YAgSe2 (P212121): calculated and measured properties

Density
- calculated, r2SCAN: 5.91 g/cm³
- calculated, HSE06: 5.879 g/cm³
- calculated, r2SCAN+rVV10: 6.02 g/cm³
- lab: 5.79 g/cm³ (orthorhombic, AgErSe2 type, X-ray density)